With DFT-PBEsol, we obtain for tetragonal Ni2 Rh1 W1 [I4/mmm] (biaxially strained by -1.5% in the (100) plane) a volume of 12.2 Å³/atom.
Calculations on MoCu3S4 [Ima2] with SevenNet-0 (machine-learned potential) (remark: doubtful: it relaxed to a cell whose proportions differ from the given one's by over 8%) yield a volume of 19.4 Å³/atom.
Calculations on tetragonal Al5 Cu3 Ni1 Rh1 [P4mm] (biaxially strained by +2% in the (100) plane) with SevenNet-0 (machine-learned potential) yield a volume of 13.2 Å³/atom.
Calculations on Ba4BiO6 [R-3c] (-1.2% biaxial strain in the (10-10) plane) with DFT-PBEsol yield a volume of 18.3 Å³/atom.